DFT results

crystal; space group; functional; ħω_p [eV]; root-mean-square Fermi velocity [×10⁵ m/s]; ρ0 × λ [×10⁻¹⁶ Ω m²]; transport spin polarization [%]
Ba3SnN; Pm-3m; r2SCAN+rVV10; 2.85; 2.95; 19.8; -63